Calculated properties

formula, space group, method, remark, result
niobium disilicide/boron phosphide (001) interface, -, r2SCAN, -, interfacial energy per unit area (γ_int) 1.92 J m-2
zirconium(0001)/boron phosphide (111)B stack, -, r²SCAN+rVV10, this method failed a lab check: work of separation, ideal work of separation (W_sep) 3.83 J m-2
YRh2(100)/Ca3VN3(100) stack, -, r²SCAN+rVV10, -, minimum atom–atom distance between film and substrate 2.15 Å; interfacial dipole energy 1.63 eV
paraelectric PbBi2Nb2O9, -, r2SCAN, -, calculated Eg^dir 2.66 eV
trigonal Sc2WO6, "P321, trigonal", HSE06, -, calculated Eg^dir 4.67 eV; calculated Eg^SOC 4.50 eV
"a-SiO2/(Al,Ba)Ox/a-HfO2 (Al:Ba = 75:25 in the interlayer)", -, r2SCAN, a learned potential made the glass, increase in stack thickness 2.22 Å; formation energy per cation from the crystalline oxide -0.260 eV
trigonal lanthanum oxide (0001)/magnesium fluoride (110), -, r²SCAN+rVV10 with HSE06 band edges, -, valence band offset Ev(La2O3) − Ev(MgF2) 4.37 eV; conduction band offset Ec(La2O3) − Ec(MgF2) 0.00895 eV
1L-CH/1L-BiITe, -, r²SCAN+rVV10, -, binding energy between the layers 11.9 meV Å⁻²; vertical distance between the layers 2.95 Å; interface dipole potential step -0.0773 eV
orthorhombic InAlN2, "Pna21, orthorhombic", r2SCAN, -, bulk modulus B0 174 GPa
P-4m2 AlGaAs2(100) [zincblende (110)] on Pm-3m TlCl(100), -, r²SCAN+rVV10, -, ideal work of separation (W_sep) 0.233 J m-2; minimum atom–atom distance between film and substrate 3.02 Å; interfacial dipole energy 0.489 eV
gallium antimonide/In0.9375Al0.0625As0.5625Sb0.4375 heterojunction (substrate: GaSb(001)), -, HSE06+SOC, -, conduction band offset Ec(In0.9375Al0.0625As0.5625Sb0.4375) − Ec(GaSb) -0.599 eV; valence band offset Ev(GaSb) − Ev(In0.9375Al0.0625As0.5625Sb0.4375) 0.174 eV; calculated band gap Eg of GaSb 0.589 eV; calculated band gap Eg of In0.9375Al0.0625As0.5625Sb0.4375 0.165 eV
Zn0.375Cd0.625Se/Zn0.3125Cd0.125Mg0.5625S0.375Se0.625 heterojunction (substrate: InP(001)), -, HSE06+SOC, -, conduction band offset Ec(Zn0.3125Cd0.125Mg0.5625S0.375Se0.625) − Ec(Zn0.375Cd0.625Se) 0.739 eV; valence band offset Ev(Zn0.375Cd0.625Se) − Ev(Zn0.3125Cd0.125Mg0.5625S0.375Se0.625) 0.544 eV; calculated band gap Eg of Zn0.375Cd0.625Se 1.62 eV; calculated band gap Eg of Zn0.3125Cd0.125Mg0.5625S0.375Se0.625 2.90 eV
gallium arsenide/In0.3125Al0.6875P heterojunction (substrate: Al0.6875Ga0.3125As(001)), -, HSE06+SOC, -, conduction band offset Ec(In0.3125Al0.6875P) − Ec(GaAs) 0.00562 eV; valence band offset Ev(GaAs) − Ev(In0.3125Al0.6875P) 0.781 eV; calculated band gap Eg of GaAs 1.28 eV; calculated band gap Eg of In0.3125Al0.6875P 2.07 eV
thulium oxyiodide (001)/tin dioxide (100), -, r²SCAN+rVV10 with HSE06 band edges, 4f levels left out, valence band offset Ev(TmOI) − Ev(SnO2) 2.47 eV; conduction band offset Ec(TmOI) − Ec(SnO2) 3.63 eV
Im-3m Na(110) on Pnma HfSi(210), -, r²SCAN+rVV10, -, ideal work of separation (W_sep) 0.984 J m-2; minimum atom–atom distance between film and substrate 2.83 Å; Φ(Na) − Φ(HfSi) -1.26 eV
Tl(0001) on SiO2(110) (rutile structure), -, r²SCAN+rVV10, this method failed a lab check: a work of adhesion's change between two substrates, separation work 0.540 J m-2; metal–substrate work of adhesion Wa (not exceeding 2σ_metal) 0.538 J m-2; wetting angle θ 81.6 °
In0.1875Al0.125Ga0.6875As/Al0.5Ga0.5As0.8125P0.1875 on GaAs(001), -, HSE06+SOC, -, conduction band offset Ec(Al0.5Ga0.5As0.8125P0.1875) − Ec(In0.1875Al0.125Ga0.6875As) 0.324 eV; valence band offset Ev(In0.1875Al0.125Ga0.6875As) − Ev(Al0.5Ga0.5As0.8125P0.1875) 0.358 eV; calculated band gap Eg of In0.1875Al0.125Ga0.6875As 1.23 eV; calculated band gap Eg of Al0.5Ga0.5As0.8125P0.1875 1.91 eV
LaCuO2(01-12)/germanium(100), -, r²SCAN+rVV10 with HSE06 band edges, -, valence band offset Ev(LaCuO2) − Ev(Ge) -2.33 eV; conduction band offset Ec(LaCuO2) − Ec(Ge) 0.812 eV
tetragonal AgCuGa2Se4, "I-4, tetragonal", r2SCAN, -, G 24 GPa; Young's modulus of elasticity 64 GPa
R-3m Th3N4(0001) on I-42d CdSiAs2(110), -, r²SCAN+rVV10 with HSE06 band edges, -, valence band offset Ev(Th3N4) − Ev(CdSiAs2) -0.500 eV; conduction band offset Ec(Th3N4) − Ec(CdSiAs2) 0.281 eV
sodium iodide (110)/BaTiSi3O9(0001), -, r²SCAN+rVV10 with HSE06 band edges, -, valence band offset Ev(NaI) − Ev(BaTiSi3O9) 1.70 eV; conduction band offset Ec(NaI) − Ec(BaTiSi3O9) 1.10 eV
"Co2FeAl(100)/YCuS2(100) stack, fit 2", -, r²SCAN+rVV10, this method failed a lab check: work of separation, ideal work of separation (W_sep) 1.74 J m-2
LaMg2(110)/RbHgF3(110) contact, -, r²SCAN+rVV10 with HSE06 band edges, this method failed a lab check: a barrier's change between two metals on one substrate, electron barrier height 0.00380 eV; hole barrier height 2.22 eV
a-HfO2–LaNi interface, -, r²SCAN with HSE06 band edges, a learned potential made the glass; doubtful, hole barrier height 4.62 eV